Simulation summary

Compound	Symmetry	System	Method	Result
ordered WS₁.₅Se₀.₅	P3m1, no. 156	P atom occupying a Se lattice site, substituted fraction x = 1/4	PBE+D3(BJ)	substitution energy E_sub 1.22 eV
ordered PbSe₀.₅Te₀.₅	P4/mmm, no. 123	-	r2SCAN	lattice constant a 4.505 Å; lattice parameter c 6.372 Å; calculated density 7.975 g/cm^3; average nearest-neighbor distance ⟨dNN⟩ 3.185 Å; avg. distance from Se to its 6 NNs 3.186 Å
CdI2-type hafnium disulphide	-	2D form, thickness 1 layer	LDA (VWN)+SOC	calculated min. direct gap 1.758 eV
AgCoAs₄	R-3m, no. 166	(11-20) surface plane, 6.3 Å thin film	PBE	work function φ 4.46 eV